Zn4La2C2AsP (space group P4mm) by DFT (PBE) => calculated bandgap energy 0.00 eV
Zn3CdS2SeTe (space group Cm) by mBJ => average electron effective mass 0.24 m₀
LiInO2 (110) (space group I41/amd), t_film = 4.6 Å by r2SCAN meta-GGA => calculated minimum direct band gap 1.726 eV
LiMoC2 (11-20) (space group R-3m), t_film = 7.7 Å by DFT-LDA (remark: doubtful: it includes the strain energy of another functional's geometry) => E_surf 0.87 J/m²